Computed values

PBEsol run on Ta2Ag3 in I4/mmm, on the lattice of Ta2Cu3 finished: density of states within about 0.2 eV of the Fermi level = 0.621 states/eV per atom